rev-vdW-DF2 run on CF3 adsorbed on Rh(111) already carrying 4.0 CO adsorbates per square nanometre, periodic surface cell of 1.01 square nanometres finished: Bader charge on the adsorbate (net) = -0.29 e, adsorbate-induced work function change = 0.18 eV, highest unscaled harmonic adsorbate frequency ω_max = 978 1/cm
r2SCAN+rVV10 run on BuSH adsorbed on Co(0001), with a full layer of H in fcc hollows, associative (non-dissociative) adsorption at 1.19 nm⁻² finished: Bader charge on the adsorbate (net, positive for electron loss) = -0.01 e, work function shift upon adsorption = 0.04 eV, absolute value of the Hirshfeld magnetic moment on the adsorbate = 0.00 μ_B
rev-vdW-DF2 run on CHCCCCH adsorbed on Mo(110) finished: Bader charge on the adsorbate (net) = -2.49 e, adsorption-induced work function shift Δφ for a surface area of 1.12 nm² per adsorbate = -0.28 eV, highest unscaled harmonic adsorbate frequency ω_max = 2973 1/cm
r2SCAN+rVV10 run on H2O/(2×2)-O/Ru(0001) with a quarter monolayer of hcp-site O, associative (non-dissociative) adsorption at 0.99 nm⁻² finished: Bader charge on the adsorbate (net, positive for electron loss) = 0.08 e, work function shift upon adsorption = -0.55 eV
rev-vdW-DF2 run on SiH2F on Ir(111) finished: Bader charge on the adsorbate (net) = 0.42 e, adsorption-induced work function shift Δφ for a surface area of 1.03 nm² per adsorbate = 0.17 eV, highest unscaled harmonic adsorbate frequency ω_max = 2117 1/cm
r2SCAN+rVV10 run on imidazole adsorbed on TiN(111), with a full layer of O in the places of the next N, associative (non-dissociative) adsorption at 1.08 nm⁻² (remark: an idealized termination; a bond of the surface opens) finished: Bader charge on the adsorbate (net, positive for electron loss) = 0.16 e, work function shift upon adsorption = -3.44 eV
rev-vdW-DF2 run on SiICH2CHCH2 adsorbed on the Ni/Si termination of NiSi(111) (remark: the surface itself rearranges) finished: Bader charge on the adsorbate (net) = -1.13 e, adsorption-induced work function shift Δφ for a surface area of 1.16 nm² per adsorbate = -0.26 eV, highest unscaled harmonic adsorbate frequency ω_max = 3000 1/cm
rev-vdW-DF2 run on surface ring cyclo[CH2CH2CH2CHCH2CH2CHCH] on Si-terminated IrSi(011) (in the setting with b < a < c) finished: Bader charge on the adsorbate (net) = -1.24 e, adsorption-induced work function shift Δφ for a surface area of 1.57 nm² per adsorbate = -0.43 eV, highest unscaled harmonic adsorbate frequency ω_max = 2957 1/cm
r2SCAN+rVV10 run on Zr(NMe2)4 adsorbed on fluorinated monoclinic HfO2(-111), with 18.3 F per nm², coverage 0.76 per nm², intact (remark: the surface is metastable, as it has a lower form; a bond of the surface opens) finished: Bader charge on the adsorbate (net, positive for electron loss) = 0.47 e, adsorption-induced vacuum level shift = -2.09 eV
rev-vdW-DF2 run on Cp adsorbed on N-terminated ε-TaN(10-11) finished: Bader charge on the adsorbate (net) = -0.99 e, adsorption-induced work function shift Δφ for a surface area of 1.12 nm² per adsorbate = -0.46 eV, highest unscaled harmonic adsorbate frequency ω_max = 3121 1/cm
r2SCAN+rVV10 run on C2H5 adsorbed on hydroxylated α-cristobalite SiO2(101) with 4.9 single Si–OH groups per nm², associative (non-dissociative) adsorption at 0.61 nm⁻² finished: Bader charge on the adsorbate (net, positive for electron loss) = 0.04 e, adsorption-induced vacuum level shift = -0.17 eV, absolute value of the Hirshfeld magnetic moment on the adsorbate = 0.90 μ_B
r2SCAN+rVV10 run on Sn(NMe2)4 adsorbed on Si0.5Ge0.5(100)-(2×1), with one Cl on each dimer atom, coverage 0.82 per nm², intact (remark: the gap nearly closes, so it's sensitive to the cell and method; one random arrangement of the alloy) finished: Bader charge on the adsorbate (net, positive for electron loss) = 0.06 e, adsorption-induced vacuum level shift = -0.22 eV
rev-vdW-DF2 run on cyclo[CH(SiI2)CHCHCHCH] on Si-terminated tetragonal MoSi2(112) (remark: the surface itself rearranges) finished: Bader charge on the adsorbate (net) = -2.42 e, adsorption-induced work function shift Δφ for a surface area of 1.24 nm² per adsorbate = -0.14 eV, highest unscaled harmonic adsorbate frequency ω_max = 2982 1/cm
rev-vdW-DF2 run on adsorbed SiH2N(CH3)2 on Si-terminated C54-TiSi2(111) finished: Bader charge on the adsorbate (net) = -0.44 e, adsorption-induced work function shift Δφ for a surface area of 1.36 nm² per adsorbate = -0.54 eV, highest unscaled harmonic adsorbate frequency ω_max = 3021 1/cm
rev-vdW-DF2 run on Al(N(CH3)2)(iPr-amd) adsorbed on Al/Ni-terminated NiAl(110), iPr-amd: N,N'-diisopropylacetamidinate finished: Bader charge on the adsorbate (net) = 0.36 e, adsorption-induced work function shift Δφ for a surface area of 1.64 nm² per adsorbate = -1.21 eV, highest unscaled harmonic adsorbate frequency ω_max = 3065 1/cm
r2SCAN+rVV10 run on N2O adsorbed on bare rutile SnO2(110), coverage 0.78 per nm², intact finished: Bader charge on the adsorbate (net, positive for electron loss) = 0.04 e, adsorption-induced vacuum level shift = -0.46 eV
r2SCAN+rVV10 run on hexafluoroacetylacetone (enol) adsorbed on bare Si(100), with buckled dimers (p(2×2)), associative (non-dissociative) adsorption at 0.85 nm⁻² finished: Bader charge on the adsorbate (net, positive for electron loss) = -1.61 e, adsorption-induced vacuum level shift = 0.03 eV
r2SCAN+rVV10 run on atomic hydrogen on the bare GaAs(110) surface, coverage of 0.74 nm⁻² finished: Bader charge on the adsorbate (net, positive for electron loss) = -0.21 e, adsorption-induced vacuum level shift = -0.10 eV, absolute value of the Hirshfeld magnetic moment on the adsorbate = 0.00 μ_B
r2SCAN+rVV10 run on adsorbed WOCl4 on a fluorinated α-Al2O3 (0001) surface carrying 15.3 bridging F atoms per nm², associative (non-dissociative) adsorption at 0.73 nm⁻² finished: Bader charge on the adsorbate (net, positive for electron loss) = 0.03 e, adsorption-induced vacuum level shift = 0.18 eV
r2SCAN+rVV10 run on SiMe3(NHSiMe3) adsorbed on bare Cu(111), associative (non-dissociative) adsorption at 0.67 nm⁻² finished: Bader charge on the adsorbate (net, positive for electron loss) = -0.05 e, work function shift upon adsorption = -0.39 eV
r2SCAN+rVV10 run on atomic Cl adsorbed on bare Ge(111), with adatoms and rest atoms (2×2), coverage of 0.60 nm⁻² (remark: the gap nearly closes, so it's sensitive to the cell and method) finished: Bader charge on the adsorbate (net, positive for electron loss) = -0.58 e, adsorption-induced vacuum level shift = 0.14 eV, absolute value of the Hirshfeld magnetic moment on the adsorbate = 0.00 μ_B
rev-vdW-DF2 run on TaH2Cp2 adsorbed on Si-terminated TaSi2(10-12) finished: Bader charge on the adsorbate (net) = 0.23 e, adsorption-induced work function shift Δφ for a surface area of 2.04 nm² per adsorbate = -1.24 eV, highest unscaled harmonic adsorbate frequency ω_max = 3165 1/cm
r2SCAN+rVV10 run on atomic O adsorbed on hydroxylated hexagonal La2O3(0001), with 10.0 OH per nm², coverage 0.83 per nm² (remark: one of several forms of this termination; the surface is metastable, as it has a lower form; a bond of the surface opens) finished: Bader charge on the adsorbate (net, positive for electron loss) = -1.32 e, adsorption-induced vacuum level shift = 0.40 eV, absolute value of the Hirshfeld magnetic moment on the adsorbate = 0.00 μ_B
rev-vdW-DF2 run on CH3NC* on Si-terminated Mo5Si3(110) finished: Bader charge on the adsorbate (net) = -0.57 e, adsorption-induced work function shift Δφ for a surface area of 1.01 nm² per adsorbate = -0.73 eV, highest unscaled harmonic adsorbate frequency ω_max = 3027 1/cm